Calculated properties

We ran r2SCAN+SOC on BiAgLaSb (space group P4/nmm, no. 129) and found that its E_form is -0.79 eV atom⁻¹. We ran r2SCAN+D3(BJ) on sulfur (space group P3_221, no. 154) (+1.5% biaxial strain in the (0001) plane) and found that its relative change in the (0001) interplanar spacing is -0.112 %. We ran r2SCANh on Cd2Zn2SeTe3 (space group R3m, no. 160) (-3.6% biaxial strain in the (0001) plane) and found that its calculated minimum vertical band gap is 1.266 eV. When Zr3HfSe8 (space group R-3m, no. 166) (+3.6% shear strain between [0001] and [1-100]) is calculated with r²SCAN, the mean NN distance is 2.677 Å, the shortest Hf–neighbor distance in the first coordination shell is 2.644 Å and the maximum distance from Hf to its first-shell neighbors is 2.914 Å.